First-principles data

r2SCAN meta-GGA gives a Ga atom (bonded to 5 O; 2.94 Å from the defect) at interstitial H (charge +1; as a hydroxyl; nearest metals Ga at 2.5 Å, In at 2.6 Å, In at 2.7 Å, In at 2.9 Å and Ga at 2.9 Å) in non-crystalline InGaZnO4 (remark: such values missed their lab check; a learned potential made the glass; includes a lasting rearrangement of the glass; the sign means little, as η is near 1) a quadrupole coupling C_Q of ⁷¹Ga of -10.4 MHz and a field-gradient asymmetry η of 0.95.